We ran HISS on a (110) slab of AlAg₂Y [No. 225] (9.5 Å thick layer) (remark: doubtful: it includes the strain energy of another functional's geometry) and found that its E_surf is 1.2 J m⁻².
We ran PBEsol on the (100) surface of Nb8Ge [Fmmm] (9.2 Å film) and found that its E_surf is 2.3 J m⁻².
When a (001) slab of InRbPo [No. 63] (13.8 Å thick layer) is calculated with r2SCAN, the E_surf is 0.3 J m⁻².
We ran PET-OMat-S (machine-learned potential) on a (110) slab of Pt₂Mo [No. 71] (13.5 Å thick layer) and found that its E_surf is 1.9 J m⁻².
When the (010) surface of LiLa2ReO6 [P21/c] (8.5 Å film) is calculated with PBEsol, the E_surf is 1.1 J m⁻².
When a (110) slab of TlRbS [No. 12] (16.8 Å thick layer) is calculated with PBEsol, the E_surf is 0.2 J m⁻².
When a (10-11) slab of AlB2-type chromium diboride (3.9 Å thick layer) is calculated with BLYP+SOC (remark: doubtful: it includes the strain energy of another functional's geometry), the E_surf is 0.9 J m⁻².
When a (001) slab of distrontium silicate [No. 70] (9.7 Å thick layer) is calculated with HSE06, the E_surf is 0.7 J m⁻².
When the (110) surface of SrV3O8 [C2/m] (14.0 Å film) is calculated with PET-OMat-S (machine-learned potential), the E_surf is 1.0 J m⁻².
When a (010) slab of Al₂Sr₃Ge₂ [No. 71] (7.2 Å thick layer) is calculated with PET-OMat-S (machine-learned potential), the E_surf is 0.7 J m⁻².
When a (100) slab of IrTi₂Ge₂ [No. 128] (9.6 Å thick layer) is calculated with SOGGA (remark: doubtful: it includes the strain energy of another functional's geometry), the E_surf is 1.9 J m⁻².
When the (010) surface of NbCoAl [Pnma] (7.7 Å film) is calculated with MS0 (remark: doubtful: it includes the strain energy of another functional's geometry), the E_surf is 2.3 J m⁻².
When a (11-20) slab of SnAlTi₄C₂ [No. 187] (4.6 Å thick layer) is calculated with PBEsol, the E_surf is 2.5 J m⁻².
When a (110) slab of GaCo₂Ge [No. 225] (8.1 Å thick layer) is calculated with PBEsol, the E_surf is 1.2 J m⁻².
When a (010) slab of PdCsBr₃ [No. 12] (10.7 Å thick layer) is calculated with PET-OMat-S (machine-learned potential), the E_surf is 0.0 J m⁻².
When a (010) slab of cadmium germanium nitride [No. 33] (13.7 Å thick layer) is calculated with HSE06, the E_surf is 1.6 J m⁻².